sodium tin oxide (Na2Sn2O3) in R-3m by DFT (LDA) → reciprocal of the direction-averaged inverse hole effective mass 0.182 mₑ
SSe3Sn2, isolated sheet by RPBE → reciprocal of the direction-averaged inverse hole effective mass 0.406 mₑ
zinc indium scandium oxide (Zn3InScO6) in R3m by DFT (LDA) → reciprocal of the direction-averaged inverse hole effective mass 1.531 mₑ
anhydrite (CaSO4) in Cmcm by DFT-PBEsol (remark: doubtful) → reciprocal of the direction-averaged inverse hole effective mass 3.580 mₑ
BaO6SrTiZr in Pmm2, (001) plane strained biaxially by +3% by DFT-PBEsol → reciprocal of the direction-averaged inverse hole effective mass 1.887 mₑ, energy relative to the unstrained structure 22.37 meV per atom, avg. in-plane stress (+ = tension) 8.562 GPa
AsBeK4P in R3m, [1-100]–[0001] shear strain: +2.25% by RPBE+D3 (remark: doubtful) → reciprocal of the direction-averaged inverse hole effective mass 2.835 mₑ
wurtzite AlP in P63mc by PBE+D3(BJ) → reciprocal of the direction-averaged inverse hole effective mass 0.444 mₑ
4H-SiC in P63mc, +1% biaxial strain in the (0001) plane by GFN1-xTB (tight binding) → reciprocal of the direction-averaged inverse hole effective mass 0.886 mₑ, energy relative to the unstrained structure 3.405 meV per atom, avg. in-plane stress (+ = tension) 4.749 GPa [experimental value: unstrained SiC (4H, P63mc): hole mass 1 m_e (density-of-states)]